Formula	System	Method	Remark	Result
the reaction NH3* → NH2* + H* on Ir(111) precovered with 1.9 hfac per nm²	1.61 nm² cell, hfac: hexafluoroacetylacetonate	optB88-vdW//rev-vdW-DF2	the same calculation in rev-vdW-DF2 missed its lab check on clean surfaces' barriers; any barrier to entering the layer is left out	apparent activation energy relative to the gas-phase reactant 0.09 eV
the reaction MoO2Cl2* → MoOCl2* + O* on Mo(110) precovered with 14.3 Al per nm²	1.12 nm² cell	optB88-vdW//rev-vdW-DF2	the same calculation in rev-vdW-DF2 missed its lab check on clean surfaces' barriers	apparent activation energy relative to the gas-phase reactant -3.24 eV; change in transition-state energy from the clean surface, with both energies relative to the gas 1.47 eV